HSE06 predicts that the (110) surface of Pt$_{5}$Ni$_{4}$Cu [P4/mmm] (slab thickness = 5.7 Å) has a density of states within about 0.2 eV of the Fermi level of 0.329 states/eV per atom, a spin polarisation near the Fermi level of -43.66 % and a largest spin moment on one atom of 1.435 μB.

HSE06 gives a film with its surfaces parallel to the (001) planes of Ca$_{3}$Mg$_{2}$In$_{2}$ (approximately 10 Å thick, indexed in the ordered unit cell, with Li on the outermost Ca sites) a density of states within about 0.2 eV of the Fermi level of 0.538 states/eV per atom.

HSE06 gives the (10-10) surface of Hf$_{6}$ZrTi$_{2}$ [P6/mmm] (slab thickness = 8.4 Å) a density of states within about 0.2 eV of the Fermi level of 0.577 states/eV per atom.

HSE06 gives the (11-20) surface of Y$_{2}$InP [R-3m] (slab thickness = 5.8 Å) a density of states within about 0.2 eV of the Fermi level of 0.493 states/eV per atom.

vdW-DF2 gives a sheet of TaMo2Se6 [Cm] (1 layer) a density of states within about 0.2 eV of the Fermi level of 0.490 states/eV per atom.

HSE06 predicts that the (10-10) surface of beta-Po (slab thickness = 9.6 Å) has a density of states within about 0.2 eV of the Fermi level of 0.488 states/eV per atom.

HSE06 predicts that the (010) surface of Au$_{3}$Sb$_{2}$ [Pbam] (slab thickness = 8.4 Å) has a density of states within about 0.2 eV of the Fermi level of 0.330 states/eV per atom.

PBEsol gives the (110) surface of CaZnSn [F-43m] (slab thickness = 4.7 Å) (remark: doubtful) a density of states within about 0.2 eV of the Fermi level of 0.422 states/eV per atom.